Computed values

MgScPt2Ga2 in P-3m1 | r²SCAN | N(E) within ~0.2 eV of E_F: 0.404 states/eV per atom | unscreened plasma energy averaged over polarisation directions: 6.275 eV | ab-plane unscreened plasma frequency: 6.326 eV | ω_p ∥ c: 6.172 eV | direction-averaged resistivity scaling figure of merit (ρ_0λ): 10.29 10⁻¹⁶ Ω m² | bulk resistivity × MFP, basal plane: 10.20 10⁻¹⁶ Ω m²
tetragonal Pt3Ru in P4/mmm, tetragonal | WC | N(E) within ~0.2 eV of E_F: 1.347 states/eV per atom
orthorhombic InRh2Sn3 in Fmm2, orthorhombic | WC | N(E) within ~0.2 eV of E_F: 0.466 states/eV per atom
cubic CHfN3Ti3 in Pm-3m, cubic, using the HfZr3CN3 cell parameters | HSE | N(E) within ~0.2 eV of E_F: 0.379 states/eV per atom
SrYPt2 in Amm2, on the lattice of CaYPt2 | HSE | N(E) within ~0.2 eV of E_F: 0.384 states/eV per atom | mean magnitude of the group velocity on the Fermi surface: 5.726 10⁵ m/s
rhombohedral Al3Hf2Pd in R-3m, rhombohedral | HSE | N(E) within ~0.2 eV of E_F: 0.503 states/eV per atom
AuAg2Zn in P4/mmm | LDA | N(E) within ~0.2 eV of E_F: 0.293 states/eV per atom | mean magnitude of the group velocity on the Fermi surface: 10.62 10⁵ m/s
tetragonal Pd3Sc2Zr in P4/mmm, tetragonal | HSE | N(E) within ~0.2 eV of E_F: 0.669 states/eV per atom
TiP-type AsZr, +3.6% [11-20]/[0001] shear strain | rSCAN | N(E) within ~0.2 eV of E_F: 0.320 states/eV per atom | E(ε) − E(0): 9.488 meV/atom | shear stress: 4.128 GPa
trigonal IrO6RhSr in P312, trigonal | PBEsol+SOC (remark: doubtful) | N(E) within ~0.2 eV of E_F: 0.705 states/eV per atom | maximum spin magnetic moment on a single atom: 0.023 μB
hexagonal Ir3Nb in P6_3/mmc, hexagonal, using the WIr3 cell parameters | r²SCAN (remark: doubtful) | N(E) within ~0.2 eV of E_F: 0.320 states/eV per atom
Y3IrZn2Al3 in P-62m | WC | N(E) within ~0.2 eV of E_F: 0.916 states/eV per atom
orthorhombic Al2HfN in Immm, orthorhombic | r²SCAN | N(E) within ~0.2 eV of E_F: 0.223 states/eV per atom | mean magnitude of the group velocity on the Fermi surface: 6.688 10⁵ m/s
Zr2GaC in R-3m | LDA | N(E) within ~0.2 eV of E_F: 0.359 states/eV per atom | mean magnitude of the group velocity on the Fermi surface: 4.934 10⁵ m/s
orthorhombic GaSnZn4 in Pmmm, orthorhombic | r²SCAN | N(E) within ~0.2 eV of E_F: 0.310 states/eV per atom | unscreened plasma energy averaged over polarisation directions: 10.47 eV | direction-averaged resistivity scaling figure of merit (ρ_0λ): 6.837 10⁻¹⁶ Ω m²
tetragonal PSrZn2 in I-4m2, tetragonal, using the SrAu2P cell parameters | LDA | N(E) within ~0.2 eV of E_F: 0.394 states/eV per atom | mean magnitude of the group velocity on the Fermi surface: 5.356 10⁵ m/s
tetragonal AlLa2Te in P4/mmm, tetragonal | TM | N(E) within ~0.2 eV of E_F: 0.784 states/eV per atom | mean magnitude of the group velocity on the Fermi surface: 3.205 10⁵ m/s
Hf2GaN in R3m, at 10 GPa | LDA | N(E) within ~0.2 eV of E_F: 0.342 states/eV per atom | mean magnitude of the group velocity on the Fermi surface: 5.058 10⁵ m/s
PbGe3Si in Imm2, +3% uniaxial strain along [010] | r²SCAN+SOC | N(E) within ~0.2 eV of E_F: 0.078 states/eV per atom
tetragonal Al4Ru5Ta in P4/mmm, tetragonal | HSE | N(E) within ~0.2 eV of E_F: 0.404 states/eV per atom
tetragonal BCaCu2Zn2 in P4/mmm, tetragonal, using the CaRu2Zn2B cell parameters | AM05 | N(E) within ~0.2 eV of E_F: 0.268 states/eV per atom
Ta3Nb4 in I4/mmm, +1.5% biaxial strain in the (110) plane, other dimensions held | HSEsol | N(E) within ~0.2 eV of E_F: 1.153 states/eV per atom | E(ε) − E(0): 9.919 meV/atom | direction-averaged in-plane stress σ_ip (positive for tension): 5.908 GPa
cubic CrGaMn2 in Fm-3m, cubic | LDA (remark: doubtful) | N(E) within ~0.2 eV of E_F: 1.060 states/eV per atom | mean magnitude of the group velocity on the Fermi surface: 2.455 10⁵ m/s | spin polarization near the Fermi level: -40.11 % | maximum spin magnetic moment on a single atom: 3.181 μB
L12 AgCu3 in Pm-3m, cubic, using the PdCu3 cell parameters | LAK | N(E) within ~0.2 eV of E_F: 0.328 states/eV per atom
Hf3C2N in P-3m1, +1.8% shear strain between [0001] and [1-100] | MS-B86bl | N(E) within ~0.2 eV of E_F: 0.152 states/eV per atom | E(ε) − E(0): 2.415 meV/atom | shear stress: 3.606 GPa
trigonal P4Sc3V in P3m1, trigonal | HISS | N(E) within ~0.2 eV of E_F: 0.063 states/eV per atom
hexagonal PtRhTa in P6_3/mmc, hexagonal | vdW-DF-cx | N(E) within ~0.2 eV of E_F: 0.490 states/eV per atom
Al4N3As in P3m1, at 3 GPa | HSE | N(E) within ~0.2 eV of E_F: 0.092 states/eV per atom
Ba2TiMnSe6 in P-3m1, +2.25% biaxial strain in the (0001) plane | HSE (remark: not the ground state) | N(E) within ~0.2 eV of E_F: 0.090 states/eV per atom | spin polarization near the Fermi level: 88.74 % | maximum spin magnetic moment on a single atom: 3.706 μB | E(ε) − E(0): 6.553 meV/atom | direction-averaged in-plane stress σ_ip (positive for tension): 1.750 GPa
hexagonal C3MoTiW in P-6, hexagonal | r²SCAN+SOC | N(E) within ~0.2 eV of E_F: 0.681 states/eV per atom
tetragonal Hf2MnRh in P4/mmm, tetragonal | LDA | N(E) within ~0.2 eV of E_F: 0.240 states/eV per atom
trigonal Au2Cd2MgY in P-3m1, trigonal, (0001) plane strained biaxially by +0.5% | MS-PBEl | N(E) within ~0.2 eV of E_F: 0.447 states/eV per atom | E(ε) − E(0): 0.950 meV/atom | direction-averaged in-plane stress σ_ip (positive for tension): 1.023 GPa